Rh_Ti defect at a depth of 4.2 Å in Si-terminated C49-TiSi2(021), a shortest, c intermediate, b longest axis by rev-vdW-DF2 (remark: the real surface would probably be partly covered by its own adatoms) => Rh z-coordinate relative to the top atoms of the clean slab (positive towards vacuum) -4.40 Å, off-site relaxation distance of rhodium 0.31 Å, Rh–Si nearest-neighbour distance 2.47 Å, AIM atomic charge q_Rh -0.82 e, maximal displacement magnitude among host atoms 0.11 Å